formula  symmetry  system  method  result
bismuth palladium telluride BiPdTe  P-3m1  -  linear response in PBEsol  electron-phonon coupling λ 0.61
CrTeI  I41md  transition: Curie  r2SCAN+rVV10 fit to orders  Curie-Weiss temperature by the fit to orders 523 K; magnon bandwidth by the fit to orders 151 meV; spin-wave stiffness by the fit to orders 126 meV Å²